First-principles data

DFT-PBEsol gives a single Rh adatom at a B step (with a triangular microfacet) of Cu(111) (remark: the same calculation in r2SCAN+rVV10 missed its lab check on metal adatoms; the adatom is metastable, as it's lower once it enters or rearranges the surface) an E_ads(step foot) relative to the gas-phase atom (negative = exothermic) of -5.387 eV.